Relaxed structures from a DFT study of the ligand transfer Cl* + HBr → Br* + HCl, which hands Br to a top Cu atom (originally bonded to 3 Cl) on CuCl(110)

They can include metastable forms and reference structures, such as a clean host or a free molecule. Learned potentials proposed many of the starting structures, and made any amorphous part.

A slab (40 Cl and 40 Cu atoms), relaxed in r2SCAN+rVV10 with the first 32 atoms held:
80
Lattice="13.0353 0 0 -4.3451 12.2898 0 0 0 22.5" pbc="T T F"
Cl 12.092 0.632 6
Cl 7.573 3.756 6.148
Cl -0.889 9.803 6.06
Cl 0.627 3.82 6.333
Cl 3.107 6.953 6.313
Cl 5.099 0.715 6.448
Cl 9.608 7.147 6.45
Cl 5.309 10.296 6.463
Cu 8.016 5.711 7.099
Cu 1.366 5.764 7.077
Cu 10.294 0.225 7.223
Cu 11.758 2.483 7.181
Cu 5.871 2.699 7.224
Cu 3.611 8.974 7.188
Cu -2.691 9.455 7.329
Cu -1.094 11.67 7.266
Cu 2.145 3.43 7.918
Cu 6.045 8.844 7.964
Cu 6.531 0.424 8.143
Cu -1.965 7.074 8.071
Cl 1.945 0.923 8.221
Cl 4.275 4.064 8.2
Cu 4.342 6.754 8.201
Cu 12.612 0.35 8.257
Cu 8.169 3.28 8.26
Cl 10.572 4.003 8.264
Cu -0.366 9.421 8.283
Cl 8.449 10.142 8.255
Cl 1.986 10.181 8.281
Cl 8.697 0.835 8.622
Cl 6.624 6.789 8.587
Cl 0.17 7.002 8.607
Cu 11.756 2.783 9.73
Cu 5.507 2.938 9.754
Cu 3.272 9.054 9.761
Cu -1.287 12.085 9.824
Cu -3.193 9.369 9.865
Cl 0.972 3.737 10.02
Cl 5.422 9.915 10.127
Cl 5.305 0.698 10.193
Cl 9.87 6.976 10.185
Cl 3.236 6.84 10.269
Cl 11.874 0.632 10.381
Cl 7.584 3.809 10.369
Cl -1.022 9.909 10.413
Cu 1.102 5.913 10.73
Cu 5.307 12.113 10.716
Cu 7.872 6.077 10.779
Cl 2.266 0.775 11.914
Cl 4.295 3.724 11.857
Cl 11.069 3.878 11.927
Cl 2.266 10.036 11.94
Cl 8.65 9.965 11.956
Cu 1.851 3.568 12.076
Cl 6.325 7.001 12.197
Cu 6.283 9.501 12.181
Cu 6.095 0.19 12.267
Cl 8.433 0.879 12.287
Cu 10.497 6.25 12.272
Cl -0.145 7.033 12.272
Cu 8.929 4.011 12.433
Cu 3.951 5.871 12.382
Cu 0.194 0.314 12.474
Cu 0.191 9.539 12.577
Cu 5.368 11.631 13.237
Cu -0.495 2.659 13.297
Cu 5.733 2.708 13.3
Cu 1.549 5.839 13.261
Cu 8.161 6.333 13.289
Cu 9.707 8.536 13.26
Cu 3.94 9.38 13.252
Cu -0.641 11.886 13.277
Cl 11.674 0.698 13.973
Cl 7.406 4.037 14.017
Cl 3.224 7.2 14.009
Cl -1.425 9.916 14.04
Cl 1.2 3.796 14.204
Cl 5.326 0.762 14.307
Cl 5.784 9.8 14.421
Cl 9.99 6.735 14.501

A slab (1 Br, 40 Cl, 40 Cu and 1 H atoms), relaxed in r2SCAN+rVV10 with the first 32 atoms held:
82
Lattice="13.0353 0 0 -4.3451 12.2898 0 0 0 22.5" pbc="T T F"
Cl 12.092 0.632 6
Cl 7.573 3.756 6.148
Cl -0.889 9.803 6.06
Cl 0.627 3.82 6.333
Cl 3.107 6.953 6.313
Cl 5.099 0.715 6.448
Cl 9.608 7.147 6.45
Cl 5.309 10.296 6.463
Cu 8.016 5.711 7.099
Cu 1.366 5.764 7.077
Cu 10.294 0.225 7.223
Cu 11.758 2.483 7.181
Cu 5.871 2.699 7.224
Cu 3.611 8.974 7.188
Cu -2.691 9.455 7.329
Cu -1.094 11.67 7.266
Cu 2.145 3.43 7.918
Cu 6.045 8.844 7.964
Cu 6.531 0.424 8.143
Cu -1.965 7.074 8.071
Cl 1.945 0.923 8.221
Cl 4.275 4.064 8.2
Cu 4.342 6.754 8.201
Cu 12.612 0.35 8.257
Cu 8.169 3.28 8.26
Cl 10.572 4.003 8.264
Cu -0.366 9.421 8.283
Cl 8.449 10.142 8.255
Cl 1.986 10.181 8.281
Cl 8.697 0.835 8.622
Cl 6.624 6.789 8.587
Cl 0.17 7.002 8.607
Cu 11.796 2.783 9.716
Cu 5.517 2.914 9.731
Cu 3.27 9.076 9.779
Cu -1.347 12.062 9.842
Cu -3.172 9.395 9.857
Cl 0.993 3.726 10.037
Cl 5.431 9.906 10.133
Cl 5.298 0.69 10.203
Cl 9.859 6.993 10.175
Cl 3.229 6.842 10.25
Cl 11.864 0.624 10.381
Cl 7.578 3.818 10.363
Cl -1.01 9.903 10.421
Cu 1.091 5.909 10.715
Cu 5.274 12.096 10.73
Cu 7.875 6.09 10.806
Cl 2.241 0.77 11.929
Cl 4.4 3.697 11.892
Cl 11.069 3.877 11.872
Cl 2.255 9.969 11.918
Cu 2.087 3.642 12.049
Cl 8.631 9.951 11.955
Cl -0.168 7.038 12.248
Cl 6.324 6.983 12.231
Cu 6.268 9.469 12.2
Cu 6.047 0.456 12.292
Cl 8.429 0.884 12.298
Cu 3.835 5.826 12.298
Cu 10.484 6.244 12.259
Cu 0.16 0.221 12.445
Cu 8.928 3.996 12.376
Cu 0.191 9.552 12.612
Cu 3.914 9.444 13.244
Cu 5.37 11.618 13.245
Cu -0.695 2.546 13.272
Cu 1.46 5.8 13.265
Cu 8.164 6.297 13.318
Cu 9.696 8.528 13.255
Cu -0.622 11.923 13.274
Cu 5.583 2.882 13.719
Cl 11.665 0.574 14.007
Cl 3.18 7.107 14.017
Cl -1.44 9.945 14.035
Cl 1.036 3.728 14.057
Cl 7.532 4.029 14.062
Cl 5.365 0.713 14.378
Cl 5.721 9.745 14.443
Cl 10.014 6.738 14.496
H 3.983 5.29 15.154
Br 4.322 4.024 15.763

A slab (1 Br, 40 Cl, 40 Cu and 1 H atoms), relaxed in r2SCAN+rVV10 with the first 32 atoms held:
82
Lattice="13.0353 0 0 -4.3451 12.2898 0 0 0 22.5" pbc="T T F"
Cl 12.092 0.632 6
Cl 7.573 3.756 6.148
Cl -0.889 9.803 6.06
Cl 0.627 3.82 6.333
Cl 3.107 6.953 6.313
Cl 5.099 0.715 6.448
Cl 9.608 7.147 6.45
Cl 5.309 10.296 6.463
Cu 8.016 5.711 7.099
Cu 1.366 5.764 7.077
Cu 10.294 0.225 7.223
Cu 11.758 2.483 7.181
Cu 5.871 2.699 7.224
Cu 3.611 8.974 7.188
Cu -2.691 9.455 7.329
Cu -1.094 11.67 7.266
Cu 2.145 3.43 7.918
Cu 6.045 8.844 7.964
Cu 6.531 0.424 8.143
Cu -1.965 7.074 8.071
Cl 1.945 0.923 8.221
Cl 4.275 4.064 8.2
Cu 4.342 6.754 8.201
Cu 12.612 0.35 8.257
Cu 8.169 3.28 8.26
Cl 10.572 4.003 8.264
Cu -0.366 9.421 8.283
Cl 8.449 10.142 8.255
Cl 1.986 10.181 8.281
Cl 8.697 0.835 8.622
Cl 6.624 6.789 8.587
Cl 0.17 7.002 8.607
Cu 11.794 2.793 9.723
Cu 5.532 2.932 9.73
Cu 3.262 9.057 9.773
Cu -1.319 12.091 9.844
Cu -3.198 9.377 9.869
Cl 0.989 3.737 10.042
Cl 5.43 9.906 10.128
Cl 5.297 0.704 10.191
Cl 9.857 6.98 10.177
Cl 3.252 6.839 10.271
Cl 11.874 0.633 10.382
Cl 7.592 3.817 10.369
Cl -1.03 9.914 10.408
Cu 1.117 5.929 10.716
Cu 5.292 12.098 10.718
Cu 7.858 6.093 10.786
Cl 2.25 0.767 11.935
Cl 4.404 3.711 11.877
Cl 11.055 3.876 11.904
Cl 2.247 10.035 11.902
Cu 2.094 3.709 12.043
Cl 8.638 9.947 11.96
Cl -0.171 7.036 12.245
Cl 6.32 6.983 12.227
Cu 6.267 9.48 12.193
Cu 6.075 0.316 12.26
Cl 8.443 0.893 12.282
Cu 10.492 6.246 12.262
Cu 8.911 4.002 12.407
Cu 3.905 5.831 12.399
Cu 0.173 0.232 12.46
Cu 0.183 9.529 12.572
Cu 3.906 9.421 13.229
Cu 5.348 11.618 13.238
Cu -0.656 2.569 13.293
Cu 1.51 5.855 13.276
Cu 8.169 6.324 13.293
Cu 9.733 8.538 13.261
Cu -0.631 11.903 13.257
Cu 5.607 2.724 13.582
Cl 11.669 0.597 14.003
Cl 3.178 7.22 13.985
Cl -1.423 9.917 14.04
Cl 1.067 3.768 14.066
Cl 7.455 4.004 14.053
Cl 5.401 0.623 14.358
Cl 5.735 9.769 14.429
Cl 9.994 6.724 14.5
Br 4.17 3.937 15.693
H 5.408 4.501 16.112

A slab (1 Br, 40 Cl, 40 Cu and 1 H atoms), relaxed in r2SCAN+rVV10 with the first 32 atoms held:
82
Lattice="13.0353 0 0 -4.3451 12.2898 0 0 0 22.5" pbc="T T F"
Cl 12.092 0.632 6
Cl 7.573 3.756 6.148
Cl -0.889 9.803 6.06
Cl 0.627 3.82 6.333
Cl 3.107 6.953 6.313
Cl 5.099 0.715 6.448
Cl 9.608 7.147 6.45
Cl 5.309 10.296 6.463
Cu 8.016 5.711 7.099
Cu 1.366 5.764 7.077
Cu 10.294 0.225 7.223
Cu 11.758 2.483 7.181
Cu 5.871 2.699 7.224
Cu 3.611 8.974 7.188
Cu -2.691 9.455 7.329
Cu -1.094 11.67 7.266
Cu 2.145 3.43 7.918
Cu 6.045 8.844 7.964
Cu 6.531 0.424 8.143
Cu -1.965 7.074 8.071
Cl 1.945 0.923 8.221
Cl 4.275 4.064 8.2
Cu 4.342 6.754 8.201
Cu 12.612 0.35 8.257
Cu 8.169 3.28 8.26
Cl 10.572 4.003 8.264
Cu -0.366 9.421 8.283
Cl 8.449 10.142 8.255
Cl 1.986 10.181 8.281
Cl 8.697 0.835 8.622
Cl 6.624 6.789 8.587
Cl 0.17 7.002 8.607
Cu 11.802 2.796 9.719
Cu 5.53 2.912 9.725
Cu 3.312 9.017 9.711
Cu -3.21 9.332 9.863
Cu -1.228 12.199 9.866
Cl 0.977 3.751 10.037
Cl 5.439 9.908 10.131
Cl 5.337 0.696 10.23
Cl 9.851 6.97 10.176
Cl 3.253 6.818 10.274
Cl 11.856 0.636 10.379
Cl 7.593 3.805 10.381
Cl -1.058 9.969 10.385
Cu 1.089 5.948 10.695
Cu 5.29 12.1 10.736
Cu 7.859 6.075 10.814
Cl 2.2 0.853 11.923
Cl 4.395 3.732 11.871
Cl 11.049 3.894 11.889
Cl 2.288 9.909 11.879
Cu 2.1 3.716 12.036
Cl 8.633 9.972 11.951
Cl 6.325 6.993 12.235
Cl -0.184 7.076 12.222
Cu 6.274 9.477 12.198
Cl 8.405 0.821 12.307
Cu 10.491 6.278 12.276
Cu 1.74 12.131 12.299
Cu 0.14 0.235 12.446
Cu 8.904 4.038 12.409
Cu 3.911 5.839 12.426
Cu 0.169 9.665 12.536
Cu 1.49 5.896 13.23
Cu -0.747 2.555 13.272
Cu 8.174 6.346 13.329
Cu 9.711 8.564 13.257
Cu 3.942 9.358 13.265
Cu 5.35 11.598 13.265
Cu -0.684 11.966 13.255
Cu 5.543 3.08 13.772
Cl 11.681 0.584 14.042
Cl 0.994 3.807 14.034
Cl 3.175 7.189 14.031
Cl -1.44 9.981 14.019
Cl 7.534 4.089 14.125
Cl 5.346 0.834 14.17
Cl 5.768 9.757 14.449
Cl 10.028 6.779 14.507
H 2.892 3.752 15.229
Br 4.205 3.948 15.796

A slab (1 Br, 39 Cl and 40 Cu atoms), relaxed in r2SCAN+rVV10 with the first 32 atoms held:
80
Lattice="13.0353 0 0 -4.3451 12.2898 0 0 0 22.5" pbc="T T F"
Cl 12.092 0.632 6
Cl 7.573 3.756 6.148
Cl -0.889 9.803 6.06
Cl 0.627 3.82 6.333
Cl 3.107 6.953 6.313
Cl 5.099 0.715 6.448
Cl 9.608 7.147 6.45
Cl 5.309 10.296 6.463
Cu 8.016 5.711 7.099
Cu 1.366 5.764 7.077
Cu 10.294 0.225 7.223
Cu 11.758 2.483 7.181
Cu 5.871 2.699 7.224
Cu 3.611 8.974 7.188
Cu -2.691 9.455 7.329
Cu -1.094 11.67 7.266
Cu 2.145 3.43 7.918
Cu 6.045 8.844 7.964
Cu 6.531 0.424 8.143
Cu -1.965 7.074 8.071
Cl 1.945 0.923 8.221
Cl 4.275 4.064 8.2
Cu 4.342 6.754 8.201
Cu 12.612 0.35 8.257
Cu 8.169 3.28 8.26
Cl 10.572 4.003 8.264
Cu -0.366 9.421 8.283
Cl 8.449 10.142 8.255
Cl 1.986 10.181 8.281
Cl 8.697 0.835 8.622
Cl 6.624 6.789 8.587
Cl 0.17 7.002 8.607
Cu 11.765 2.788 9.729
Cu 5.514 2.939 9.751
Cu 3.27 9.047 9.76
Cu -1.274 12.096 9.825
Cu -3.201 9.362 9.867
Cl 0.975 3.737 10.019
Cl 5.422 9.911 10.126
Cl 5.31 0.702 10.206
Cl 9.872 6.976 10.185
Cl 3.236 6.836 10.269
Cl 11.868 0.633 10.378
Cl 7.587 3.814 10.369
Cl -1.029 9.914 10.408
Cu 1.1 5.918 10.73
Cu 5.289 12.104 10.717
Cu 7.869 6.085 10.782
Cl 2.255 0.781 11.907
Cl 4.294 3.723 11.857
Cl 11.076 3.879 11.926
Cl 2.262 10.04 11.933
Cl 8.641 9.968 11.953
Cu 1.838 3.557 12.079
Cl 6.324 7.005 12.199
Cu 6.275 9.507 12.188
Cu 6.074 0.219 12.295
Cl 8.43 0.888 12.281
Cu 10.501 6.25 12.276
Cl -0.145 7.032 12.274
Cu 8.935 4.021 12.426
Cu 3.953 5.867 12.389
Cu 0.177 0.304 12.455
Cu 0.186 9.552 12.574
Cu 5.362 11.641 13.24
Cu -0.494 2.655 13.299
Cu 5.727 2.721 13.298
Cu 1.548 5.832 13.26
Cu 8.164 6.342 13.29
Cu 9.708 8.54 13.255
Cu 3.928 9.395 13.254
Cu -0.655 11.9 13.253
Cl 11.672 0.697 13.973
Cl 7.418 4.05 14.014
Cl 3.22 7.201 14.007
Cl -1.437 9.914 14.028
Cl 1.202 3.79 14.208
Cl 5.768 9.806 14.426
Br 5.368 0.73 14.51
Cl 9.991 6.739 14.502

A slab (1 Br, 40 Cl, 40 Cu and 1 H atoms), relaxed in r2SCAN+rVV10 with the first 32 atoms held:
82
Lattice="13.0353 0 0 -4.3451 12.2898 0 0 0 22.5" pbc="T T F"
Cl 12.092 0.632 6
Cl 7.573 3.756 6.148
Cl -0.889 9.803 6.06
Cl 0.627 3.82 6.333
Cl 3.107 6.953 6.313
Cl 5.099 0.715 6.448
Cl 9.608 7.147 6.45
Cl 5.309 10.296 6.463
Cu 8.016 5.711 7.099
Cu 1.366 5.764 7.077
Cu 10.294 0.225 7.223
Cu 11.758 2.483 7.181
Cu 5.871 2.699 7.224
Cu 3.611 8.974 7.188
Cu -2.691 9.455 7.329
Cu -1.094 11.67 7.266
Cu 2.145 3.43 7.918
Cu 6.045 8.844 7.964
Cu 6.531 0.424 8.143
Cu -1.965 7.074 8.071
Cl 1.945 0.923 8.221
Cl 4.275 4.064 8.2
Cu 4.342 6.754 8.201
Cu 12.612 0.35 8.257
Cu 8.169 3.28 8.26
Cl 10.572 4.003 8.264
Cu -0.366 9.421 8.283
Cl 8.449 10.142 8.255
Cl 1.986 10.181 8.281
Cl 8.697 0.835 8.622
Cl 6.624 6.789 8.587
Cl 0.17 7.002 8.607
Cu 11.776 2.783 9.722
Cu 5.525 2.902 9.73
Cu 3.287 9.042 9.746
Cu -1.403 11.994 9.823
Cu -3.143 9.498 9.873
Cl 0.986 3.74 10.034
Cl 5.436 9.91 10.124
Cl 5.272 0.683 10.199
Cl 9.861 7.035 10.171
Cl 3.244 6.83 10.273
Cl 11.884 0.633 10.384
Cl 7.575 3.825 10.361
Cl -0.966 9.88 10.448
Cu 1.078 5.939 10.702
Cu 5.313 12.106 10.715
Cu 7.892 6.094 10.777
Cl 2.246 0.758 11.911
Cl 4.378 3.715 11.892
Cl 11.041 3.889 11.881
Cl 2.309 10.024 11.915
Cu 2.047 3.746 12.04
Cl 8.661 9.984 11.969
Cu 10.501 6.266 12.248
Cl -0.179 7.022 12.248
Cl 6.334 7.015 12.195
Cu 6.293 9.523 12.19
Cu 5.965 0.208 12.291
Cl 8.421 0.881 12.252
Cu 8.91 4.037 12.42
Cu 3.974 5.869 12.385
Cu 0.179 0.294 12.511
Cu 0.26 9.815 12.658
Cu 1.559 5.954 13.235
Cu 5.332 11.641 13.239
Cu -0.642 2.636 13.286
Cu 5.785 2.662 13.34
Cu 8.175 6.366 13.284
Cu 9.737 8.551 13.258
Cu 3.949 9.396 13.268
Cu -0.749 12.062 13.479
Cl 11.633 0.678 13.993
Cl 7.431 4.069 14.038
Cl 3.263 7.192 14.035
Cl 1.074 3.841 14.085
Cl -1.402 9.906 14.059
Cl 5.787 9.813 14.432
Cl 9.998 6.74 14.497
Br 5.54 0.67 14.566
H 1.78 1.906 15.154
Cl 1.991 0.711 15.606
